Calculated properties

According to r2SCAN meta-GGA, cubic Cu in Fm3̄m (relaxed [111] tensile loading at a fixed hydrostatic pressure of 4 GPa, with the pressurized crystal as the stress and strain reference) (remark: past the first instability in r2SCAN) has an enthalpy change ΔH at a tensile strain of 12.5% of 109.2 meV atom⁻¹, an enthalpy change ΔH at a tensile strain of 15% of 148.6 meV atom⁻¹, an enthalpy change ΔH at a tensile strain of 17.5% of 190.8 meV atom⁻¹, an enthalpy change ΔH at a tensile strain of 18.1% of 201.1 meV atom⁻¹, an enthalpy change ΔH at a tensile strain of 18.8% of 212.1 meV atom⁻¹ and an enthalpy change ΔH at a tensile strain of 20% of 234.3 meV atom⁻¹.
At the r2SCAN meta-GGA level, cubic W in Im3̄m (relaxed [100] tensile loading at a fixed hydrostatic pressure of 8 GPa, with the pressurized crystal as the stress and strain reference) shows an enthalpy change ΔH at a tensile strain of 15% of 326.5 meV atom⁻¹ and an enthalpy change ΔH at a tensile strain of 17.5% of 401.8 meV atom⁻¹.
At the r2SCAN meta-GGA level, hexagonal GaN in P6₃mc (wurtzite, [0001] tension under constant 2 GPa hydrostatic tensile stress, other stress components relaxed, stress and strain relative to the hydrostatic state) shows an enthalpy change ΔH at a tensile strain of 13.2% of 184.0 meV atom⁻¹, an enthalpy change ΔH at a tensile strain of 13.8% of 196.6 meV atom⁻¹, an enthalpy change ΔH at a tensile strain of 14.4% of 210.3 meV atom⁻¹ and an enthalpy change ΔH at a tensile strain of 15% of 223.9 meV atom⁻¹.
At the r2SCAN meta-GGA level, NiAl in Pm-3m (under a constant hydrostatic pressure of 8 GPa, in tension along [100], other stresses relaxed, stress and strain counted from the hydrostatic state) shows an enthalpy change ΔH at a tensile strain of 15% of 60.8 meV atom⁻¹, an enthalpy change ΔH at a tensile strain of 17.5% of 78.2 meV atom⁻¹, an enthalpy change ΔH at a tensile strain of 20% of 96.5 meV atom⁻¹, an enthalpy change ΔH at a tensile strain of 22.5% of 116.8 meV atom⁻¹, an enthalpy change ΔH at a tensile strain of 25% of 139.0 meV atom⁻¹ and an enthalpy change ΔH at a tensile strain of 27.5% of 164.3 meV atom⁻¹.
At the r2SCAN meta-GGA level, cubic Al in Fm3̄m (relaxed [100] tensile loading at a fixed hydrostatic pressure of 4 GPa, with the pressurized crystal as the stress and strain reference) shows an enthalpy change ΔH at a tensile strain of 15% of 103.7 meV atom⁻¹ and an enthalpy change ΔH at a tensile strain of 17.5% of 135.4 meV atom⁻¹.
At the r2SCAN meta-GGA level, hexagonal Ru in P6₃/mmc (relaxed [0001] tensile loading at a fixed hydrostatic pressure of 8 GPa, with the pressurized crystal as the stress and strain reference) (remark: past the first instability in r2SCAN) shows an enthalpy change ΔH at a tensile strain of 10% of 214.9 meV atom⁻¹, an enthalpy change ΔH at a tensile strain of 12.5% of 317.3 meV atom⁻¹, an enthalpy change ΔH at a tensile strain of 15% of 428.7 meV atom⁻¹, an enthalpy change ΔH at a tensile strain of 17.5% of 543.2 meV atom⁻¹, an enthalpy change ΔH at a tensile strain of 20% of 656.9 meV atom⁻¹ and an enthalpy change ΔH at a tensile strain of 22.5% of 768.6 meV atom⁻¹.
According to r2SCAN meta-GGA, tetragonal WSi₂ in I4/mmm (C11b structure, (110)[11̄1] shear at a constant hydrostatic pressure of 8 GPa, other stress components relaxed, stress and strain relative to the hydrostatic state) has an enthalpy of deformation (1.4% strain in shear) of 1.8 meV atom⁻¹, an enthalpy of deformation (3.5% strain in shear) of 10.9 meV atom⁻¹, an enthalpy of deformation (7% strain in shear) of 43.1 meV atom⁻¹, an enthalpy of deformation (10.5% strain in shear) of 94.8 meV atom⁻¹, an enthalpy of deformation (14% strain in shear) of 162.8 meV atom⁻¹ and an enthalpy of deformation (17.5% strain in shear) of 243.6 meV atom⁻¹.
At the r2SCAN meta-GGA level, cubic CoSi₂ in Fm3̄m (fluorite lattice, [100] tensile loading under constant 4 GPa hydrostatic confinement, all other strains free to relax, stress and strain as increments from the hydrostatic preload) (remark: run without spin, though a magnetic state lies lower at the highest stress) shows an enthalpy change ΔH at a tensile strain of 1% of 0.6 meV atom⁻¹, an enthalpy change ΔH at a tensile strain of 2.5% of 3.3 meV atom⁻¹, an enthalpy change ΔH at a tensile strain of 5% of 12.5 meV atom⁻¹, an enthalpy change ΔH at a tensile strain of 7.5% of 26.9 meV atom⁻¹, an enthalpy change ΔH at a tensile strain of 10% of 45.7 meV atom⁻¹ and an enthalpy change ΔH at a tensile strain of 12.5% of 68.4 meV atom⁻¹.
At the r2SCAN meta-GGA level, C in Fd-3m (under a constant hydrostatic pressure of 8 GPa, in shear on (111) along [11-2], other stresses relaxed, stress and strain counted from the hydrostatic state) shows an enthalpy of deformation (1.4% strain in shear) of 1.8 meV atom⁻¹, an enthalpy of deformation (3.5% strain in shear) of 11.2 meV atom⁻¹, an enthalpy of deformation (7% strain in shear) of 43.8 meV atom⁻¹, an enthalpy of deformation (10.5% strain in shear) of 96.1 meV atom⁻¹, an enthalpy of deformation (14% strain in shear) of 166.2 meV atom⁻¹ and an enthalpy of deformation (17.5% strain in shear) of 252.1 meV atom⁻¹.
According to r2SCAN meta-GGA, cubic Ge in Fd3̄m (constant hydrostatic P = −2 GPa, tension ∥ [100], other σij relaxed, σ and ε referenced to the state under P alone) has an enthalpy change ΔH at a tensile strain of 30% of 469.3 meV atom⁻¹ and an enthalpy change ΔH at a tensile strain of 32.5% of 522.8 meV atom⁻¹.